First-principles data

According to r²SCAN, the (0 1 0) facet of orthorhombic Pd$_{4}$Au$_{3}$ in Immm (9.9 Å film) has a work function Φ of 5.18 eV.

At the r2SCAN+rVV10 level, the (0 1 0) facet of orthorhombic NiCu$_{5}$ in Amm2 (6.3 Å film) shows a work function Φ of 4.51 eV.